## the aqueous cleavage of the Si-N bond of Si(NH2)F2-NHSiH3 (a cluster model of silicon nitride) by water (helped by H3PO4), 3 further explicit waters, etchant at 1 mol/L, associative path
ωB97M-V/SMD//B3LYP-D4 results
remark: this method missed its lab check; in ωB97M-V/SMD it lies below a neighboring minimum, so is no barrier from that side
Gibbs free energy of the fourth transition state (H transfer) relative to the separated reactants at 25 °C: -57.3 kJ mol⁻¹
Gibbs energy of the seventh transition state relative to the separated reactants (H transfer, 25 °C): -54.3 kJ/mol

## scission of the Si-N bond of Si(NH2)(OH)2-N(SiH3)2 (a Si3N4 model cluster) by OH⁻ in aqueous solution, extra explicit waters: 3, etchant: 1 M, mechanism: associative
LC-ωPBE-D3(BJ)/SMD//B3LYP-D4 results
remark: this method missed its lab check
fourth transition-state free energy with respect to infinitely separated reactants (silicon–nitrogen bond cleavage, 25 °C): 54.4 kJ mol⁻¹
relative free energy of the product complex (PC) at 25 °C, with the sum of the isolated reactants set to zero: -14.6 kJ mol⁻¹

## splitting of the SiF3-OB(OH)2 cluster (borosilicate glass model) at its Si-O linkage by F⁻ in aqueous medium, extra explicit waters: 3, etchant: 1 M, mechanism: associative
LC-ωPBE-D3(BJ)/SMD//B3LYP-D4 results
remark: this method missed its lab check
fourth transition-state free energy with respect to infinitely separated reactants (silicon–oxygen bond cleavage, 25 °C): -12.4 kJ mol⁻¹
relative free energy of the product complex (PC) at 25 °C, with the sum of the isolated reactants set to zero: -35.4 kJ mol⁻¹

## Si–N bond-breaking reaction between H3PO4 and Si(NH2)F2-N(SiH3)2 (silicon nitride in the cluster approximation) under aqueous conditions, extra explicit waters: 3, etchant: 1 M, mechanism: associative
LC-ωPBE-D3(BJ)/SMD//B3LYP-D4 results
remark: this method missed its lab check
Gibbs free energy of the fourth transition state (H transfer) relative to the separated reactants at 25 °C: -26.7 kJ mol⁻¹
free energy ΔG of the fourth reaction intermediate referenced to infinitely separated reactants (adduct, 25 °C): -35.9 kJ mol⁻¹
G(TS5) − G(separated reactants) for H transfer at 25 °C: -29.4 kJ mol⁻¹
relative Gibbs energy of intermediate 5 (adduct, 25 °C, separated reactants = 0): -42.2 kJ mol⁻¹
Gibbs energy ΔG of transition state 6 (silicon–nitrogen bond cleavage) at 25 °C referenced to the reactants at infinite separation: -18.3 kJ mol⁻¹
relative free energy of the product complex (PC) at 25 °C, with the sum of the isolated reactants set to zero: -50.8 kJ mol⁻¹

## hydrolytic scission of the Si–Si bond of the silicon model cluster Si(OH)3-SiH3 in water with assistance from ethylenediamine (EDA), extra explicit waters: 3, etchant: 1 M, mechanism: associative
PBE0-D3(BJ)/SMD//B3LYP-D4 results
remark: this method missed its lab check
Gibbs free energy of the fourth transition state (H transfer) relative to the separated reactants at 25 °C: 3.6 kJ mol⁻¹
relative free energy of the product complex (PC) at 25 °C, with the sum of the isolated reactants set to zero: -97.3 kJ mol⁻¹

## cleavage of the Ge–O bond by NH3 in water for the Ge(OH)3-OSiH3 cluster model of oxidized SiGe, extra explicit waters: 3, etchant: 1 M, mechanism: associative
ωB97M-V/C-PCM//B3LYP-D4 results
remark: this method missed its lab check; in ωB97M-V/SMD it lies below a neighboring minimum, so is no barrier from that side
fourth transition-state free energy with respect to infinitely separated reactants (germanium–oxygen bond cleavage, 25 °C): 46.8 kJ mol⁻¹

## the aqueous cleavage of the Si-O bond of SiF-O at a corner of the cage Si4O6, whose other corners bear H (a cluster model of SiO2) by H3PO4, 3 further explicit waters, etchant at 1 mol/L, associative path
LC-ωPBE-D3(BJ)/SMD//B3LYP-D4 results
remark: this method missed its lab check
fourth transition-state free energy with respect to infinitely separated reactants (silicon–oxygen bond cleavage, 25 °C): 21.4 kJ mol⁻¹
relative free energy of the product complex (PC) at 25 °C, with the sum of the isolated reactants set to zero: -62.2 kJ mol⁻¹

## scission of the Si-N bond of Si(OH)3-NH2 (a Si3N4 model cluster) by OH⁻ in aqueous solution, extra explicit waters: 4, etchant: 1 M, mechanism: associative
LC-ωPBE-D3(BJ)/SMD//B3LYP-D4 results
remark: this method missed its lab check
fourth transition-state free energy with respect to infinitely separated reactants (silicon–nitrogen bond cleavage, 25 °C): -5.9 kJ mol⁻¹
relative free energy of the product complex (PC) at 25 °C, with the sum of the isolated reactants set to zero: -45.2 kJ mol⁻¹

## aqueous cleavage of the Si-O bond of SiF3-OSi(CH3)3 (a cluster model of a silylated oxide or low-k film) by H3PO4, extra explicit waters: 3, etchant: 1 M, mechanism: associative
ωB97M-V/C-PCM//B3LYP-D4 results
remark: this method missed its lab check
fourth transition-state free energy with respect to infinitely separated reactants (silicon–oxygen bond cleavage, 25 °C): 61.3 kJ mol⁻¹
relative free energy of the product complex (PC) at 25 °C, with the sum of the isolated reactants set to zero: 44.4 kJ mol⁻¹

## breaking of the Si-N bond of the SiN_x model cluster Si(NH2)2(OH)-NHSiH3 by the HF/H3O⁺ pair in water, with 3 extra water molecules treated explicitly, 1 mol L⁻¹ preassembled etchant, via an associative pathway
ωB97M-V/SMD//B3LYP-D4 results
remark: this method missed its lab check
Gibbs free energy of the fourth transition state (3 H transfers) relative to the separated reactants at 25 °C: -77.1 kJ mol⁻¹
free energy ΔG of the fourth reaction intermediate referenced to infinitely separated reactants (adduct, 25 °C): -136.3 kJ mol⁻¹
Gibbs free energy at 25 °C of the fifth transition structure (breaking Si–N bond) referenced to the infinitely separated reactants: -112.5 kJ mol⁻¹
relative free energy of the product complex (PC) at 25 °C, with the sum of the isolated reactants set to zero: -146.1 kJ mol⁻¹

## As-doped oxide etching by H3PO4(aq) (cluster SiF3-OAs(OH)2, Si-O bond broken), extra explicit waters: 3, etchant: 1 M, mechanism: associative
PBE0-D3(BJ)/SMD//B3LYP-D4 results
remark: this method missed its lab check
fourth transition-state free energy with respect to infinitely separated reactants (silicon–oxygen bond cleavage, 25 °C): 44.6 kJ mol⁻¹
relative free energy of the product complex (PC) at 25 °C, with the sum of the isolated reactants set to zero: 21.8 kJ mol⁻¹

## aqueous reaction Si(NH2)(OH)2-NHSiH3 + F⁻ (Si–N cleavage, SiN_x cluster model), extra explicit waters: 3, etchant: 1 M, mechanism: associative
LC-ωPBE-D3(BJ)/SMD//B3LYP-D4 results
remark: this method missed its lab check; in ωB97M-V/SMD it lies below a neighboring minimum, so is no barrier from that side
fourth transition-state free energy with respect to infinitely separated reactants (silicon–nitrogen bond cleavage, 25 °C): 51.8 kJ mol⁻¹

## cleavage of the Si–O bond by aqueous OH⁻ in the SiF3-OSi(OH)2F cluster model of SiO2, extra explicit waters: 3, etchant: 1 M, mechanism: associative
ωB97M-V/C-PCM//B3LYP-D4 results
remark: this method missed its lab check
Gibbs energy of the fourth transition state relative to the separated reactants (Si-O breaks and 3 H transfers, 25 °C): -25.1 kJ/mol
relative free energy of the product complex (PC) at 25 °C, with the sum of the isolated reactants set to zero: -94.5 kJ mol⁻¹

## reaction of the F⁻ anion with SiF3–OSi(OH)F2 (model compound for SiO2) that cleaves the Si–O linkage in water, extra explicit waters: 3, etchant: 1 M, mechanism: associative
ωB97M-V/C-PCM//B3LYP-D4 results
remark: this method missed its lab check; the vibrations don't confirm a saddle
fourth transition-state free energy with respect to infinitely separated reactants (silicon–oxygen bond cleavage, 25 °C): -26.3 kJ mol⁻¹

## the aqueous cleavage of the Si-Si bond of Si(SiH3)F2-SiH3 (a cluster model of silicon) by HF2⁻ with NH4⁺, 3 further explicit waters, etchant at 1 mol/L, its parts already together, associative path
r2SCAN-D4/SMD//B3LYP-D4 results
remark: this method missed its lab check; in ωB97M-V/SMD it lies below a neighboring minimum, so is no barrier from that side
Gibbs free energy of the fourth transition state (2 H transfers) relative to the separated reactants at 25 °C: 24.8 kJ mol⁻¹

## aqueous Si(OSiH3)2(NH2)-OSiH3 + HF + H3O⁺ reaction (Si–O cleavage, silicon oxynitride cluster model), with 3 extra water molecules treated explicitly, 1 mol L⁻¹ preassembled etchant, via an associative pathway
PBE0-D3(BJ)/SMD//B3LYP-D4 results
remark: this method missed its lab check
fourth transition-state free energy with respect to infinitely separated reactants (silicon–oxygen bond cleavage, 25 °C): -2.3 kJ mol⁻¹
relative free energy of the product complex (PC) at 25 °C, with the sum of the isolated reactants set to zero: -26.9 kJ mol⁻¹